DFT results

| Crystal | Space group | System | Method | Result |
|---|---|---|---|---|
| Ti2S3 | P-31c, no. 163 | neutral Ti(i), 40-atom host supercell | GFN1-xTB (tight binding) | near-Fermi-level density of states (DOS, window half-width ≈ 0.4 eV) 2.734 states/eV per atom |
| Au4In3Sb3 | P3m1, no. 156 | (11-20)-oriented surface, t_film = 4.6 Å | HSE06 | calculated band gap E_g 0.00 eV |
| Y2Sc3GaN6 | C2/m, no. 12 | (1 0 0)-oriented surface, t_film = 6.9 Å | r2SCAN | ionization energy 3.02 eV |
| Ba3CaMg | Cmcm | (001) surface, 9.3 Å film | SCAN+rVV10 | electron work function 2.57 eV |